Computed values

Within r2SCAN on r2SCAN+rVV10 geometries, a W atom (in a molecule with no bond to the surface; bonded to 4 N) of intact adsorbed W(NtBu)2(NMe2)2 on α-cristobalite SiO2(101) with 4.9 single silanols per nm² (coverage 0.61 per nm²) is found to have a ground-state Bader charge of W of 2.41 e, a Bader charge on W in the core-hole state, including the charge of the hole of 2.13 e and an adsorbate's uptake of Bader electrons in response to core ionisation (overstates the charge transfer) of 0.07.